Computed values

Formula  Symmetry  Theory  Mean distance from the Al site to its 4 nearest neighbours [Å]
InAlN2  Cm  PBEsol  1.932
AlGeO6Si  P2  LDA  1.724
Al2GaN3  Pm  PBEsol  1.897
AlAs2In3P2  Pm  PBEsol  2.454